First-principles data

With HSE06 on r2SCAN+rVV10 geometries, we obtain for the polar Pca2₁ phase of ZrO2 with 6.25 cat.% Er and compensating vacancies on 1.56% of O sites (epitaxially strained to the (001) plane of the polar phase at -2% biaxial strain, in its own lowest-energy orientation, single Zr30Er2O63 SQS) (remark: not checked against measurements; 4f levels left out) a highest occupied state relative to that of the polar Pca2_1 film (anion alignment) of -0.07 eV and a conduction band edge relative to that of the polar Pca21 film, with levels aligned at the anions of -0.05 eV.

With HSE06 on r2SCAN+rVV10 geometries, we obtain for HfO2 + 12.5 at.% Gd (cation basis), orthorhombic Pbca, antipolar, with 3.12% of O sites empty to balance the dopant charge (epitaxially strained to the (001) plane of the polar phase at -2% biaxial strain, in its own lowest-energy orientation, single Hf28Gd4O62 SQS) (remark: not checked against measurements; 4f levels left out) a highest occupied state relative to that of the polar Pca2_1 film (anion alignment) of -0.14 eV and a conduction band edge relative to that of the polar Pca21 film, with levels aligned at the anions of -0.15 eV.